Calculated properties

compound & symmetry & system & functional & result \\
\hline
BiAlGaSb & Cc & shear strain of +4.5% between the [001] and [010] directions & r2SCAN & lowest zone-center optical phonon frequency (negative if imaginary) 48.07 cm-1 \\
FeCoScGe2 & I-4m2 & -2.25% (001) biaxial strain & PBEsol & lowest zone-center optical phonon frequency (negative if imaginary) 140.2 cm-1 \\
CaSr2BaO4 & Cmmm & -0.8% (001) biaxial strain & PBEsol & lowest zone-center optical phonon frequency (negative if imaginary) 83.04 cm-1; mean clamped-ion dielectric constant 4.051; directionally averaged long-wavelength refractive index 2.013 \\
Al2CuAgSe4 & I-4 & - & vdW-DF2 & lowest zone-center optical phonon frequency (negative if imaginary) 39.78 cm-1 \\
Mg5CaP4 & P-3m1 & - & vdW-DF3-opt2 & lowest zone-center optical phonon frequency (negative if imaginary) 89.27 cm-1 \\
GaIn2N3 & P-3m1 & at a pressure of 15 GPa & r2SCAN & lowest zone-center optical phonon frequency (negative if imaginary) 126.1 cm-1; average κL at 300 K 13.16 W/m-K; κL (⊥ c, 300 K) 12.37 W/m-K; κL along the c axis at 300 K 14.72 W/m-K; mean κ_lat of the monoisotopic crystal at T = 300 K 13.21 W/m-K \\
Ni2HfAs2 & P-3m1 & - & HSE06 & lowest zone-center optical phonon frequency (negative if imaginary) 92.16 cm-1 \\
K3CsTe2 & P-4m2 & - & r2SCAN & lowest zone-center optical phonon frequency (negative if imaginary) 44.28 cm-1; average κL at 300 K 0.762 W/m-K; κL (⊥ c, 300 K) 0.860 W/m-K; κL along the c axis at 300 K 0.566 W/m-K; mean κ_lat of the monoisotopic crystal at T = 300 K 0.764 W/m-K \\